Simulation summary

HSE gives a Sb dopant on a Ge site in Ga2Sr3GeSi (C2) (1 in 5) a DOS within ~0.4 eV of E<sub>F</sub> of 0.261 states/eV per atom. EV93 predicts that the (100) Cu<sub>2</sub>LaP<sub>2</sub> surface (I4/mmm) (film 11.6 angstroms in thickness) has a WF of 3.47 eV. r²SCAN+D4 gives the (110) AgBiSr<sub>2</sub> surface (Fm-3m) (film 11.2 angstroms in thickness) a conduction band minimum below the vacuum level of 2.79 eV. HSE gives Li9BiSb2 (Immm) a calculated lowest direct bandgap of 1.148 eV. HSE predicts that tetragonal Co2EuP2 (I4/mmm, No. 139) has a net magnetic moment μ of 1.75 μB per atom. r²SCAN gives the neutral V<sub>N</sub> defect (next to 2 Hf and 4 Ti) in C<sub>2</sub>HfN<sub>3</sub>Ti<sub>4</sub> (C2/m) (30-atom simulation cell) a mean radial shift ⟨Δr⟩ of the defect's first neighbours (negative if inward) of 0.069 Å and a maximum host-atom displacement of 0.126 Å. GGA-PBEsol predicts that SnGe6 (R-3m) has a DOS within ~0.4 eV of E<sub>F</sub> of 0.072 states/eV per atom. EAM (force field) gives Au<sub>5</sub>Cu<sub>3</sub> (Amm2) a shear modulus (VRH average) of 40.08 GPa, a Hill-averaged Young's modulus of 113.2 GPa, a maximum zone-centre phonon frequency ω<sub>max</sub> of the modelled cell of 193.3 cm-1, a mixing enthalpy (reference states: Cu and Au, both in space group P63/mmc) of -88.27 meV/atom, a Voigt-Reuss-Hill Poisson ratio ν<sub>VRH</sub> of 0.413 and an aggregate compressional wave velocity V<sub>P</sub> of 4.014 km/s.